DFT results

Compound; System; Method; ΔE vs. the undeformed cell [meV/atom]; Shear stress [GPa]
schiavinatoite (BNbO₄); +4.5% shear strain between [110] and [001]; PET-MAD-S 1.6 (machine-learned potential); 8.514; 6.846